Computed values

* initially bare α-Al2O3(0001), after replacing 7.3 O per nm² by 2 F each, removal of one surface atom as AlF3(g), 1.37 nm² cell: RPBE//r2SCAN+rVV10 (remark: not checked against measurements; a rebuilt layer, which a real surface needn't reach; an upper bound) removal energy of the most easily removed site found, with surface species providing any ligands 2.11 eV